crystal	symmetry	functional	remark	result
LaAuAl₃	I4mm	GGA-PBEsol	-	electron-phonon resistivity at 300 K 14 μΩ-cm
LaAgBi₂	P4/nmm	r2SCAN+rVV10	-	heat of formation -0.7 eV atom⁻¹
CaMg₂Ga₂N₄	Cm	HSE	-	calculated bandgap 2.9 eV
MgPt	P4/mmm	GGA-PBEsol	-	resistivity of a square wire of width 8 nm at 300 K, including spin-orbit coupling 12.1 μΩ-cm
HoIn	Pm-3m	r²SCAN	-	ρ 9.00 g cm⁻³; formation energy with respect to competing phases 9 meV per atom; N(EF) 0.46 per eV per atom
K₂VF₇	Cmme	DD-RSH-CAM	-	calculated lowest direct band-to-band transition energy minus band gap in DD-RSH-CAM 0.00 eV
Y₂C₂S	C2/m	GGA-PBEsol	-	heat of formation -1.1 eV atom⁻¹
Ti₂Mo₃Si₃	Cmcm	r2SCAN+rVV10	-	net magnetization 0.0 Bohr magnetons per atom
NaTa₄O₆	P4/mmm	r2SCAN+rVV10, for the best-conducting or the mean polarisation	above a zero of ε1 at 0.93 eV that is too damped to count	energy ħω_pl of the lowest plasma resonance (highest-conductivity or mean polarisation) 14.16 eV
tribasic sodium phosphate	Pmn2₁	r²SCAN	-	high-frequency dielectric constant 2.17; frequency of the softest optical mode at the Brillouin-zone center 80 1/cm; highest zone-centre vibrational frequency including the LO shift 1095 1/cm; average frequency of the IR-active modes 263 1/cm
Zr₃Sn	Cmcm	r²SCAN	-	ρ 7.31 g cm⁻³; formation energy with respect to competing phases 29 meV per atom; cohesive energy of the solid 5.48 eV atom⁻¹; N(EF) 0.64 per eV per atom
Cd₂ZrF₈·6H₂O	C2/c	r2SCAN+rVV10	without LO-TO splitting	maximum zone-center phonon frequency (no LO-TO splitting) 3478 1/cm
IrPd₆Pt₉P₂	C2/m	r2SCAN, from the optical spectrum	-	free-carrier plasma frequency ωp 2.75 eV
AuBe₁₂	I4/mmm	GGA-PBE	-	smallest principal value of the plasma frequency tensor 4.25 eV; ħω_p (largest principal component) 5.03 eV; √⟨v_F²⟩ 5.47 10⁵ m/s; ρλ 14.1 10⁻¹⁶ Ω m²; ρλ along the best axis 11.9 10⁻¹⁶ Ω m²; resistivity times electron mean free path along the axis where the product is largest 15.5 10⁻¹⁶ Ω m²
LuGaAlSi₂	P3m1	r²SCAN	-	heat of formation -0.3 eV atom⁻¹
NaMnSb	P4/nmm	r²SCAN	-	mh* along the heaviest direction 4.89 m_e; splitting between the top two valence bands at the VBM 0.00 eV; closest approach in energy of the next band to the lowest conduction band in the vicinity of the CBM 0.00 eV; closest approach in energy of the top valence band to the next lower band around the VBM 0.00 eV